Compound, Symmetry, Functional, Remark, Alloy formation enthalpy from the I4/mmm parent compounds BiSO and SbSO [meV atom⁻¹]
Bi₃O₄S₄Sb, Amm2, DFT-PBEsol, doubtful: the cell and its end members may not have kept one structure, -4.455
BiO₂S₂Sb, Cmcm, WC, doubtful: it includes the strain energy of another functional's geometry, -8.203